| compound | system | theory | remark | shortest edge of the pseudocubic cell [Å] | middle edge of the pseudocubic cell [Å] | longest edge of the pseudocubic cell [Å] |
|---|---|---|---|---|---|---|
| antipolar Pbca phase of Hf0.5Zr0.5O2 with 6.25% of the cations replaced by Y, another 6.25% by Sc and 3.12% of the O atoms removed for charge compensation | zero external stress, random alloy modelled by one Hf14Zr14Y2Sc2O62 SQS | r2SCAN+rVV10 | not checked against measurements | 5.053 | 5.095 | 5.224 |
| Lu-doped monoclinic HfO2 (P21/c) with Lu on 6.25% of cation sites and charge-compensating vacancies on 1.56% of O sites | zero external stress, random alloy modelled by one Hf30Lu2O63 SQS | r2SCAN+rVV10 | not checked against measurements | 5.108 | 5.191 | 5.273 |
| tetragonal (P42/nmc) Hf0.5Zr0.5O2 with Ga on 6.25% of the cation sites and compensating vacancies on 1.56% of the O sites | clamped to the polar phase's (111) plane at -3% biaxial strain, in its own lowest orientation, one quasi-random Hf15Zr15Ga2O63 cell | GGA-PBEsol | not checked against measurements; the tetragonal cell is distorted, and is tetragonal only on average | 5.076 | 5.086 | 5.255 |
| monoclinic (P21/c) HfO2 with C on 3.12% of the cation sites | stress-free, one quasi-random Hf31CO64 cell | HSE | not checked against measurements | 5.143 | 5.162 | 5.308 |